Crystal & Case & Method & Remark & Result \\
\hline
amorphous TiO2 with 4.1 OH per nm² & reaction O-H* + MoCl5 → O-MoCl4* + HCl at a full inhibitor layer of bis(dimethylamino)dimethylsilane (bound by SiMe2(NMe2)2 + H* → SiC4H12N* + C2H7N; 2.0 per nm²), less one molecule per cell,, 1.46 nm² cell, gas at 10 Pa & transition-state theory on rev-vdW-DF2//r2SCAN+rVV10 & not checked against measurements; one patch of a glass that a learned potential made; with estimated vibrations & Arrhenius activation energy of the reaction from the adsorbed state at 400 °C 0.91 eV; decadic logarithm of the rate coefficient in s⁻¹ for reaction out of the adsorbed state at 400 °C 6.4; base-10 logarithm of the reverse rate coefficient in s⁻¹ at 400 °C 8.1; base-10 logarithm of the reactive sticking coefficient, 400 °C -1.9 \\
Nb3 cluster adsorbed on Si(111) with 1 ML H (H to top Si atom ratio of 1:1) & energetically lowest form found, including reactive binding to the surface & r2SCAN+rVV10 & it reacts with the surface, and a lower structure may well be missing & minimum Nb–Nb distance within the cluster 2.46 Å; min. distance to a surface hydrogen atom 1.97 Å; cluster net charge from Bader analysis 2.89 e; μ_spin(cluster), Hirshfeld 0.0 μ_B; cluster–substrate binding energy excluding the relaxation of the detached cluster (positive = bound) 8.59 eV \\
B3-type GaN with Sc at 16.7% cation-site occupancy & zero external stress, random alloy modelled by one Ga₄₀Sc₈N₄₈ SQS & r2SCAN+rVV10 & not checked against measurements & relative energy with respect to the wurtzite phase 34.3 meV per formula unit \\
Al grown pseudomorphically on Fe(100) & - & r2SCAN+rVV10 & - & biaxial misfit strain relative to the film's own fcc (100) plane (tensile positive) 1.2 % \\
SiFI₂ on Si-terminated hexagonal MoSi₂(101̄1) & - & r2SCAN+rVV10//rev-vdW-DF2 & the same calculation in rev-vdW-DF2 missed its lab check; an adsorbate has partly split & formation energy referenced to gas-phase HF, SiH₄, HI and H₂ -3.88 eV \\
cleavage of the Si–H bond in the Si(OSiH₃)₃–H cluster model of native silicon oxide by OH⁻ in aqueous solution & 3 additional explicit H₂O, etchant at 1 mol L⁻¹, associative reaction path & LC-ωPBE-D3(BJ)/SMD//B3LYP-D4 & this method missed its lab check & ΔG(separated reactants → reactant complex) at 25 °C 41.6 kJ/mol; Gibbs free energy of the first transition state (Si-O bond formation and H transfer) relative to the separated reactants at 25 °C 48.2 kJ/mol; relative Gibbs energy of intermediate 1 (adduct, 25 °C, separated reactants = 0) 8.9 kJ/mol; Gibbs free energy of TS2 (Si–H bond cleavage) relative to the separated reactants at 25 °C 51.9 kJ/mol; Gibbs free energy of the second intermediate (bond cleaved, new group on the central atom) relative to the separated reactants at 25 °C 30.1 kJ/mol; Gibbs energy ΔG of transition state 3 (involving 2 hydrogen transfers) at 25 °C referenced to the reactants at infinite separation 34.8 kJ/mol \\
amorphous In-Zn oxide (In:Zn = 1:5) & O atom (bonded to 1 In and 3 Zn at 1.91 to 2.16 Å), defect-free, quenched sample 2 & HSE06 on r2SCAN geometries & such values missed their lab check; a learned potential made the glass & oxygen-17 quadrupolar coupling C_Q -1.71 MHz \\
Al(acac)I2 adsorbed on Al-terminated θ-CuAl2(001) & acac: acetylacetonate & optB88-vdW//rev-vdW-DF2 & the same calculation in rev-vdW-DF2 missed its lab check; an adsorbate has partly split & ΔE_ads (negative for stable adsorption) -2.47 eV; energy of formation from Al(s), CH₄(g), H₂O(g), HI(g) and H₂(g) -1.45 eV \\